[GGA-PBEsol] intermetallic MnFe3Co2 in Pm, #6: magnetic moment = 2.11 μ_B/atom
[r2SCAN meta-GGA] Sn3Si6C in Imm2, #44, under biaxial strain of +0.5% in the (001) plane: theoretical band-gap energy = 0.00 eV